DFT results

Mg₃Mn₄O₈ in R3̄m, rhombohedral was studied in r²SCAN+U, where its energy of formation equals -2.4 eV per atom.
Within PBE, YAH (yttrium orthoaluminate) is found to have an energy of formation of -3.2 eV per atom. In experiments on YAlO3 (perovskite, Pnma), the formation enthalpy is -1813.4 kJ/mol (298 K).
Within r2SCAN, Sr₅PtCd₂ in Fmmm, orthorhombic is found to have an energy of formation of -0.4 eV per atom.
SrYCoMnO₆ in P1̄, triclinic was studied in r²SCAN+U, where its energy of formation equals -2.5 eV per atom.
Within r²SCAN+D4, β-silver iodide is found to have an energy of formation of -0.3 eV per atom. In experiments on AgI (P63mc), the formation enthalpy is -14.9 kcal/mol (hexagonal).
Within r2SCAN, PbPSe₃ in P2₁/c, monoclinic is found to have an energy of formation of -0.4 eV per atom.
Within r2SCAN, MnCo₄P in R3m, rhombohedral is found to have an energy of formation of -0.2 eV per atom.
Cr₅F₁₂ in P1̄, triclinic was studied in r²SCAN+U, where its energy of formation equals -2.8 eV per atom.
Within r2SCAN, Li2CoInO4 in C2/m is found to have an energy of formation of -1.8 eV per atom.
Within HSE06, NaAg(CN)₂ in C2/c, monoclinic is found to have an energy of formation of 0.0 eV per atom.
Within r2SCAN, Cs3InH6 in C2/m is found to have an energy of formation of -0.2 eV per atom.
Ru₂Br₅Cl₁₃ in P1, triclinic was studied in r²SCAN+rVV10, where its energy of formation equals -0.4 eV per atom.
Cs₃RbSn₄ in Cc, monoclinic was studied in r2SCAN, where its energy of formation equals -0.4 eV per atom.
RbV₂HS₂ in P4/mmm, tetragonal was studied in r²SCAN+rVV10, where its energy of formation equals -1.1 eV per atom.
Within r2SCAN, Li₄ThGeN₄ in P2₁/m, monoclinic is found to have an energy of formation of -0.8 eV per atom.
Within r2SCAN, beryllium metaphosphate in C2, monoclinic is found to have an energy of formation of -2.5 eV per atom.